Simulation summary

PBEsol on HSE06 geometries gives a defect pair of Ge replacing Al and a N self-interstitial in aluminum nitride (charge -1, spin 1/2, about Cs symmetry, nucleus: N with 3 Al at 1.87 to 1.89 Å and 1 Ge at 1.96 Å, 1.96 Å from the atom with the most spin, mean of 2 alike) (remark: this charge is never the stable one) an a_iso(¹⁴N) of 49.0 MHz, an axial part b of the ¹⁴N hyperfine interaction (A∥ = a_iso + 2b) of 5.43 MHz, a ¹⁴N nuclear quadrupole coupling constant of 1.39 MHz and a spin density integrated over the atom's Voronoi cell of 0.120 electrons. r2SCAN gives a Ga atom (bonded to 4 O; 2.65 Å from the defect) at an O vacancy (charge +2; the missing O was bonded to 2 Ga and 2 Zn; nearest metals Zn at 2.1 Å, Ga at 2.5 Å, Ga at 2.6 Å, Ga at 2.6 Å and Zn at 2.7 Å) in amorphous Ga-Zn-O with Ga:Zn = 1:2 (remark: not checked against measurements; a learned potential made the glass; without the cell's charged background, about 0.2 eV higher per unit of positive charge; with the core hole its sign may differ) an initial-state Ga 1s binding energy relative to the average for gallium in the defect-free film of -0.22 eV and an initial-state gallium 1s core-electron binding energy minus that of the same atom without the defect of 0.02 eV. r2SCAN predicts that Ga on Hf's site near the interface of amorphous HfO2 on amorphous InGa3Zn2O8 (1.9 Å into the amorphous HfO2 from interface 1, at a site bonded to 6 O) (remark: one site in one model; a metastable level in HSE06; the same calculation in HSE06 missed its lab check) has an Et − Ev (0/-1), a-InGa3Zn2O8 of 0.80 eV. RPBE//r²SCAN+rVV10 predicts that the etch reaction CdF2(s) + 2 H(Me2amd)(g) → Cd(Me2amd)2(g) + 2 HF(g) (Me2amd = N,N'-dimethylacetamidinate) of CdF2 in its bulk form [Fm-3m] (remark: only r2SCAN+rVV10 has a lab check's verdict) has an overall energy of reaction per atom etched of 1.79 eV. r2SCAN gives a defect pair of F replacing O and an interstitial H atom in ordered Hf0.5Zr0.5O2 [Pc] (O site, 1 Hf + 2 Zr neighbours at a mean 2.11 Å, net moment 1 μB at charge +1 and 0 μB at charge 0, metastable form at charge +1) (remark: one charge is never the lowest (negative U); such energies were too low in their lab check) a vertical photoluminescence energy for electron capture at charge +1 of 1.44 eV. HSE06 + one-dimensional multiphonon theory gives Al on Zn's site next to interstitial O in InGaZnO4 [P2/m] (with its cations ordered, net spin 1 μB at charge 0 and 0 μB at charge -1) (remark: one charge is never the lowest (negative U); depends on where the coupling is taken; such values missed their lab check badly, and real capture can be far faster) a direct multiphonon electron capture cross-section at 300 K, charge state 0 of 7.9e-17 cm², a direct multiphonon electron capture cross-section at 150 K, charge state 0 of 5.5e-17 cm², a direct multiphonon electron capture cross-section at 450 K, charge state 0 of 8.7e-17 cm², an electron capture coefficient Cn at 300 K by direct multiphonon capture, initial charge state 0 of 1.8e-09 cm³/s and an apparent activation energy for thermally activated electron capture, from σn(T) near 300 K, capture at charge 0 of 0.01 eV. r²SCAN+rVV10 predicts that Al/P co-substituted Pca2₁ HfO2 (Al on 3.12% of cation sites, P on 3.12% of cation sites) (0 GPa, one Hf30AlPO64 quasirandom supercell, spatially uniform +P to −P switching, tetragonal pathway) (remark: a more distorted form of the stress-free polar phase is lower; the tetragonal structure is distorted) has a transition-state cell volume normalised by the number of cation sites of 33.18 Å³ and a calculated bandgap energy (at the transition state) of 4.35 eV. r2SCAN gives a Zn atom (bonded to 4 O; 3.70 Å from the defect) at an O vacancy (charge 0; the missing O was bonded to 2 In and 2 Zn; nearest metals In at 1.3 Å, Zn at 2.1 Å, In at 2.4 Å, Zn at 3.1 Å and Zn at 3.1 Å) in amorphous In-Ga-Zn-O (In:Ga:Zn = 2:1:3) (remark: such values missed their lab check; a learned potential made the glass) a ⁶⁷Zn NQCC (C_Q) of 29.9 MHz and a quadrupole asymmetry parameter η of 0.12. HSE06 gives a defect pair of an interstitial H atom and an O self-interstitial in β-gallium(III) oxide (overall spin moment 1 μB when the defect charge is 0, 0 μB when it is -1, metastable arrangement when it is -1) (remark: one charge is never the lowest (negative U); the host also self-traps holes; such energies were too low in their lab check) an Eem for hole capture at q = -1 (vertical, if radiative) of 0.74 eV. HSE06 on r²SCAN geometries gives interstitial Mo in amorphous TiSi2O6 (averaged over the lowest-energy site in each cell) (remark: not checked against measurements; a learned potential made the glass; charge or spin leaves the guest in some cells; an electronic state is unsure) a trap level Et − Ev (0/+1) of 3.86 eV. r2SCAN predicts that an O atom (bonded to 4 Zn; 2.79 Å from the defect) at interstitial H (charge -1; as H on metal; nearest metals Zn at 1.6 Å, Zn at 1.9 Å, Zn at 2.1 Å, Zn at 3.0 Å and Zn at 3.1 Å) in amorphous In-Zn-O with In:Zn = 1:5 (remark: not checked against measurements; a learned potential made the glass; usually not the lowest form at this charge; without the cell's charged background, about 0.2 eV higher per unit of positive charge; with the core hole its sign may differ) has an initial-state O 1s binding energy relative to the average for oxygen in the defect-free film of 0.09 eV and an initial-state oxygen 1s core-electron binding energy minus that of the same atom without the defect of -0.25 eV. r2SCAN predicts that a Zn atom (bonded to 4 O at 1.92 to 2.06 Å) in amorphous In-Ga-Zn oxide (In:Ga:Zn = 1:3:6) (defect-free, quenched sample 8) (remark: such values missed their lab check; a learned potential made the glass) has a ⁶⁷Zn NQCC (C_Q) of -19.7 MHz and a quadrupole asymmetry parameter η of 0.69. r²SCAN with HSE06 band edges predicts that an interstitial K atom in FeSi-type ruthenium monosilicide (remark: an unsure finite-size correction; the carriers may be the host's own; a lower state may be missing; the guest may have taken a host atom's site; this method missed its lab check on levels) has a no-phonon line energy for hole trapping by the defect in charge state 0 of 0.41 eV. LAK on r²SCAN geometries predicts that an O atom (bonded to 2 In and 2 Zn; 3.67 Å from the defect) at interstitial H (charge -1; as H on metal; nearest metals Zn at 1.6 Å, Zn at 1.7 Å, In at 3.3 Å, Zn at 3.5 Å and In at 3.6 Å) in amorphous In-Zn oxide (In:Zn = 1:1) (remark: such values missed their lab check; a learned potential made the glass; usually not the lowest form at this charge) has a C_Q(¹⁷O) of -1.34 MHz. G0W0@ωB97X-D3(BJ)//ωB97X-D3(BJ) predicts that gaseous V(NMe2) (name: (dimethylamido)vanadium) (remark: not checked against measurements) has an ionization energy of occupied level 1, counted from the highest, degenerate levels grouped of 6.5 eV, an ionization energy of occupied level 2, counted from the highest, degenerate levels grouped of 7.2 eV, an ionization energy of occupied level 3, counted from the highest, degenerate levels grouped of 7.6 eV, an ionization energy of occupied level 4, counted from the highest, degenerate levels grouped of 8.1 eV, an ionization energy of occupied level 5, counted from the highest, degenerate levels grouped of 11.0 eV and an ionization energy of occupied level 6, counted from the highest, degenerate levels grouped of 12.8 eV. ωB97X-D3(BJ) gives gaseous BBr3(NHMe2)⁺ (doublet, cation of: tribromo(dimethylamine)boron) a smallest boron–bromine internuclear separation (central atom to ligand) of 1.913 Å, a longest B(center)–Br(ligand) distance of 2.037 Å, a B-N internuclear distance of 1.571 Å, a narrowest Br–B–Br angle of 85 deg, a θ_max(Br–B–Br) of 117 deg and a minimum bond angle θ(Br–B–N) of 110 deg. RPBE predicts that an ordered alloy formed by replacing 1 out of every 16 Ru atoms with Ta in ruthenium [P63/mmc] (P-6m2 Ru15Ta simulation cell, zero net charge) has a mean lattice parameter ⟨a⟩ (host-cell basis) of 2.748 Å and a c_avg (host-cell basis) of 4.349 Å. HSE06 ΔSCF predicts that an O atom (bonded to 2 Si at 1.62 to 1.65 Å with an angle of 129°; 1.5 Å from the defect's centre; 1.9 Å into the amorphous SiO2 from the interface) at a regular Si-Si bond with added 2 H (charge 0; 1.2 Å into the amorphous SiO2 from the interface) in a stack of SiO2/Si(001) (remark: atoms' shifts narrowly missed their lab check; one small model of the interface) has an O 1s chemical shift from the average binding energy in the bulk-like region of the amorphous SiO2 in the absence of the defect of -0.43 eV. optB88-vdW//rev-vdW-DF2 gives the reaction CH3CCH3* → CH3CCH2* + H* on Mo/Si-terminated tetragonal MoSi2(110) (remark: the same calculation in rev-vdW-DF2 missed its lab check) a barrier height from the adsorbed reactant to the transition state of 0.68 eV. r²SCAN + transition-state theory with a kT/h prefactor predicts that a regular O atom near the interface of HfO2 on Si(001) (1.2 Å into the amorphous HfO2 from interface 2, the lower (001) face of Si against HfO2, total charge +1, reaction: H in a bond of the channel → H on the interface's O) (remark: one path at one site in one model; the reactants have a lower arrangement; not checked against measurements) has a log10 of the forward rate constant (s⁻¹) from the ZPE-corrected barrier at 125 °C of 0.2 and a log10 of the forward rate constant (s⁻¹) from the ZPE-corrected barrier at 400 °C of 5.6. HSE06 ΔSCF on r²SCAN+rVV10 geometries gives a surface Si atom (bonded to 2 Si and Ge, and to Zn of the adsorbate; level with the adsorbate-free surface's top heavy atom) beside the adsorbed product of the step Si-H* + ZnEt2 → Si-ZnEt* + C2H6 on Si0.5Ge0.5(100)-(2×1), with one H on each dimer atom (coverage 0.82 per nm²) (remark: its lab check passed, but had no case like this; one random arrangement of the alloy; the product may have lower forms) a Si 2p3/2 BE (vs. E_vac of the adsorbate-free surface, one-point calibration to experiment) of 103.77 eV and a Si 2p3/2 relative binding energy (substrate line set to zero) of -0.23 eV. PBEsol gives the band of the O-H stretch of hydrogen-bonded OH bonded to Hf (one mode per cell) at the reacting site before the step O-H* + O-Hf(OH)3* → (O)2Hf(OH)2* + H2O (earlier: HfCl4 binds at O-H and loses Cl as HCl, then H2O replaces the grafted group's Cl with OH, releasing HCl (three times)) on a-SiO2 surface at a coverage of 4.1 OH/nm² (supercell cross-section 1.5 nm²) (remark: such values missed their lab check in r2SCAN+rVV10; one small patch, and a learned potential made the glass) a harmonic frequency of 3589 cm^-1. DD-RSH-CAM gives Au on La's site in rhombohedral LaAlO3 [R-3c] (remark: spin-orbit coupling matters here, and is left out; less sure for a partly filled d or f shell; r2SCAN misplaces the host's 4f levels; a charge may not be stable; the host's gap may be too wide) a trap level Et − Ev (-4/-3) of 6.25 eV and a trap depth Ec − Et (-4/-3) of 0.17 eV. ωB97M-V/C-PCM//B3LYP-D4 gives the aqueous cleavage of the Si-N bond of Si(OSiH3)(NH2)2-NHSiH3 (a cluster model of silicon oxynitride) by HF with HCl (3 further explicit waters, etchant at 1 mol/L, its parts already together, associative path) (remark: this method missed its lab check; probably overstates the barrier, as another protonated group would leave first; ωB97M-V's Si-N barriers are far below those from measured etch rates) a Gibbs free energy of activation ΔG‡ at 25 °C for the greatest climb from the reactants or any previously reached minimum of 35.7 kJ mol⁻¹ and a log10 of the Eyring rate constant per bond (s⁻¹) at 25 °C and 1 M preassociated etchant of 6.5. LAK on r²SCAN geometries gives the β polymorph of Ga2O3 (C2/m) with 6.3×10²⁰ phosphorus atoms per cm³ in place of 1.67% of its gallium atoms (charge-neutral periodic doping, site bonded to 4 oxygen atoms, cell fixed to the undoped r2SCAN lattice, dopant site symmetry m, no spin-orbit interaction) (remark: not checked against measurements) a Fermi level relative to the conduction band minimum of 1.183 eV. DD-PBE0 on HSE06 geometries gives Co replacing Al in α-aluminum oxide (charge -2, spin 1, about C3 symmetry, nucleus: Co with 6 O at 2.04 to 2.18 Å, part of the defect and with the most spin) (remark: transition-metal guests' couplings missed their lab check; the orbital term is left out, and may be large) a ⁵⁹Co Fermi contact coupling constant of -189 MHz and a b(⁵⁹Co) (defined by A∥ = a + 2b) of -4.33 MHz. r²SCAN + dilute-defect thermodynamics gives Al3Hf [I4/mmm] (D0_22 structure, 0.2 at.% excess Hf) (remark: this method missed its lab check on diffusion in compounds) a Q_eff for basal-plane diffusion via Al vacancies at 300 °C, E_f + Em of 3.17 eV, a Q_eff for basal-plane diffusion via Hf vacancies at 300 °C, E_f + Em of 5.86 eV, an Arrhenius activation energy of D⊥c for the Al antisite-vacancy pair at 300 °C, including defect formation and migration of 8.99 eV, an Arrhenius activation energy of D⊥c for the Hf antisite-vacancy pair at 300 °C, including defect formation and migration of 3.11 eV, a Q_eff for basal-plane diffusion via divacancies at 300 °C, E_f + Em of 5.91 eV and an effective activation energy for Al interstitial-mediated diffusion in the basal plane at 300 °C (formation + migration) of 2.39 eV. r²SCAN on HSE06 geometries predicts that As on Si's site next to Cl on C's site in 4H-SiC [P63mc] (4H polytype, charge +1, spin 1/2, on the hexagonal site of C and the hexagonal site of Si, about Cs symmetry, nucleus: C with 4 Si at 1.88 to 1.89 Å, 4.4 Å from the atom with the most spin) has a spin density integrated over the atom's Voronoi cell of 0.015 electrons. binary-encounter-Bethe (BEB) theory on G0W0 levels//ωB97X-D3(BJ) predicts that gaseous Ga(O2CH) (name: (formato)gallium) (remark: not checked against measurements) has a kiz (Maxwellian, Te = 2 eV) of 2.1e-16 m³/s, a kiz (Maxwellian, Te = 3 eV) of 1.6e-15 m³/s, a kiz (Maxwellian, Te = 5 eV) of 1e-14 m³/s and a kiz (Maxwellian, Te = 10 eV) of 5.4e-14 m³/s. ωB97M-V/SMD//B3LYP-D4 predicts that the second transition-state structure for breaking the Si-N bond between SiF3 and N(CH3)2 in a SiCN cluster model through acid hydrolysis by H3O⁺ in aqueous solution (3 further explicit waters, etchant at 1 mol/L, associative path; at this point: Si-N breaks and H transfer) has a Si(central)–N(leaving) Wiberg index of 0.08, a q_IAO(central Si) of 2.12 e and an IAO atomic charge on the departing N atom of -0.53 e. r2SCAN predicts that an O atom (bonded to 3 In; 2.87 Å from the defect) at an O vacancy (charge +2; the missing O was bonded to 4 In and 1 Zn; nearest metals In at 2.3 Å, In at 2.3 Å, Zn at 2.4 Å, In at 2.4 Å and In at 2.5 Å) in amorphous In-Zn-O with In:Zn = 2:1 (remark: not checked against measurements; a learned potential made the glass; without the cell's charged background, about 0.2 eV higher per unit of positive charge; with the core hole its sign may differ) has an initial-state O 1s binding energy relative to the average for oxygen in the defect-free film of 0.54 eV and an initial-state oxygen 1s core-electron binding energy minus that of the same atom without the defect of 0.90 eV. LAK on r²SCAN geometries gives a Ga atom (bonded to 4 O; 3.90 Å from the defect) at interstitial H (charge -1; as a hydroxyl; nearest metals Zn at 2.3 Å, Ga at 2.5 Å, In at 2.7 Å, In at 3.0 Å and Ga at 3.1 Å) in amorphous In-Ga-Zn-O (In:Ga:Zn = 2:3:1) (remark: such values missed their lab check; a learned potential made the glass; it may ionize in a larger cell; metals trap two of the electrons, and in HSE06 such forms are almost never as stable as charge +1; includes a lasting rearrangement of the glass) a C_Q(⁷¹Ga) of -13.1 MHz.